C₃₀H₃₀CoN₄O₁₀ in #2
functional: r2SCAN+rVV10
distance to the next valence band of its spin: 0.05 eV
distance to the valence top of the other spin: 0.30 eV